Simulation summary

PBEsol on rescaled r2SCAN geometries run on titanium disilicide (Fddd), suspended (111)-oriented film, 0.87 nm in thickness,, a the shortest and c the longest lattice parameter, 14-atomic-layer film, Si-terminated top and bottom by a cut 0.28 Å above the next Si layer, N coverage of 4.4 atoms/nm² as an ordered layer on the top face, temperature 300 K, transport direction [11̄0] (remark: not checked against measurements; for the clean film: partly reconstructed from the ideal cut) finished: ballistic conductance relative to the clean film along the same crystal direction = 0.918